DFT results

With r²SCAN+rVV10, we obtain for Sn2P2O7 in P-1 an energy of formation of -2.09 eV/atom. With r2SCAN, we obtain for ScZnGe in P63/mmc a quadrupole coupling size (Ge) of 2.97 MHz and a highest NQR line (Ge) of 0.495 MHz. With r²SCAN+rVV10, we obtain for Tl4YNp3Se8 in R-3m a magnetisation of 0.29 T. Calculations on La4Co2Ag5 in P2/m with r2SCAN yield a nearest neighbours (Co–Co) of 2.26 Å, a nearest neighbours (Co–Ag) of 2.77 Å, a nearest neighbours (Ag–Ag) of 2.89 Å and a nearest neighbours (La–Co) of 2.97 Å. With HSE06, we obtain for MnFe3Nb8O24 in P1 a sizes of the largest moments within atomic spheres (Mn) of 4.21 μB and a sizes of the largest moments within atomic spheres (Fe) of 3.47 μB. Calculations on ErPdSn in P-62m with r2SCAN (remark: 4f levels left out) yield a calculated band gap of 0.00 eV. Calculations on PaSiO4F in C2/m with r2SCAN yield a volume of 14.1 Å³/atom. With r2SCAN, we obtain for SrIr4Zn8 in I4/mmm a field gradient Vzz (Sr) of 5.73 ×10²¹ V/m², a field gradient's asymmetry (Sr) of 0.00, a quadrupole coupling size (Sr) of 42.2 MHz and a highest NQR line (Sr) of 7.04 MHz. With r2SCAN, we obtain for RhZr3S6 in R-3 a volume of 19.9 Å³/atom. Calculations on Zn4Si2O7(OH)2 in Cm with r2SCAN yield an energy of formation of -2.03 eV/atom. Calculations on Cs2NpI4Cl2 in C2/m with r²SCAN+rVV10 shifted to the HSE06 gap yield a refractive index at long wavelengths of 1.94, an electronic permittivity of 3.75, a refractive index at 589 nm of 2.03, a birefringence at long wavelengths of 0.112, a birefringence at 589 nm of 0.169 and an onset of direct absorption at 1 per μm of 2.58 eV. With r2SCAN, we obtain for PaRu3 in Pm-3m a reflectance (450 nm) of 47 %, a reflectance (550 nm) of 67 %, a reflectance (633 nm) of 69 % and a reflectance (650 nm) of 69 %. With r2SCAN, we obtain for ordered Mo3Ga0.5Al0.5 in Pm-3 a nearest neighbours (Mo–Mo) of 2.47 Å, a nearest neighbours (Mo–Al) of 2.76 Å and a nearest neighbours (Mo–Ga) of 2.76 Å. Calculations on YMg4Zn2 in Cmmm with r2SCAN yield an interband ε2 (0.5 eV) of 58, an interband ε2 (0.75 eV) of 39, an interband ε2 (1 eV) of 32, an interband ε2 (1.25 eV) of 34, an interband ε2 (1.5 eV) of 33 and an interband ε2 (2 eV) of 25. Calculations on C18H15NO5 in Cc with r²SCAN+rVV10 yield a volume of 9.7 Å³/atom. With r2SCAN, we obtain for Hf3Nb3Ru10B4 in Amm2 a mean Bader basin volume (Hf) of 12.4 Å³, a mean Bader basin volume (Nb) of 12.6 Å³, a mean Bader basin volume (Ru) of 16.5 Å³ and a mean Bader basin volume (B) of 7.7 Å³. Calculations on Co2Pd9Pt in P4/mmm with r2SCAN yield a mean Bader basin volume (Co) of 11.0 Å³, a mean Bader basin volume (Pd) of 15.0 Å³ and a mean Bader basin volume (Pt) of 17.0 Å³. With r2SCAN, we obtain for Sr2Pt4CuAs3 in P-4m2 a permittivity at 633 nm (ε1) of 1.4 and a permittivity at 633 nm (ε2) of 16. Calculations on SrZnF4 in P21/c with HSE06 yield a calculated band gap of 7.15 eV. With r²SCAN+rVV10, we obtain for CuN4O10 in P21/m a hole mass (at 4° from a) of 9.2 m_e. With HSE06, we obtain for C4H6O3 in P21/c a calculated band gap of 6.28 eV. Calculations on Nb2V3Si in R-3m with r2SCAN yield an interband ε2 (3 eV) of 19 and an interband ε2 (5 eV) of 13. With r²SCAN+U shifted to the HSE06 gap, we obtain for MnSnGeO6 in P42nm a refractive index at 589 nm (across c) of 2.29 and a refractive index at 589 nm (along c) of 2.42. With HSE06, we obtain for CsGaUS4 in P21/m a calculated band gap of 2.33 eV.